First-principles data

compound & system & theory & remark & isotropic ¹¹⁵In hyperfine coupling [MHz] & principal ¹¹⁵In hyperfine value (smallest in size) [MHz] & principal ¹¹⁵In hyperfine value (middle in size) [MHz] & principal ¹¹⁵In hyperfine value (largest in size) [MHz] \\
\hline
low-density non-crystalline InGaZnO₄ (mass density 5.53 g/cm³) & In atom (neighbours O at 2.06, 2.13, 2.17, 2.23, 2.24 and 2.34 Å; nearest metal Ga at 2.84 Å; 5.05 Å from the defect) at an O vacancy holding one H (charge 0; as H on metal; the missing O was bonded to 1 In, 1 Ga and 1 Zn; nearest metals Zn at 1.8 Å, In at 2.4 Å, Ga at 2.8 Å, In at 3.2 Å and Zn at 3.4 Å) & LAK on r2SCAN geometries & not checked against measurements; a learned potential made the glass; it may ionize in a larger cell; the isotropic part lacks core polarization; this form is never the stable one in HSE06 & 72.3 & 71.2 & 71.8 & 74.0 \\
amorphous indium-gallium oxide (1:5 In:Ga) & In atom (neighbours O at 2.08, 2.11, 2.11, 2.11 and 2.35 Å; nearest metal Ga at 3.17 Å; 2.85 Å from the defect) at an O vacancy holding two H (charge +1; as two H on metals; the missing O was bonded to 1 In and 3 Ga; nearest metals Ga at 2.1 Å, Ga at 2.3 Å, In at 2.3 Å, Ga at 2.9 Å and In at 3.6 Å) & r²SCAN & a learned potential made the glass; the structure isn't a minimum in HSE06; this method's Ga and In couplings were 30 to 70% too small in two measured radicals; the isotropic part lacks core polarization; this form is never the stable one in HSE06 & -51.5 & -50.5 & -50.9 & -53.2 \\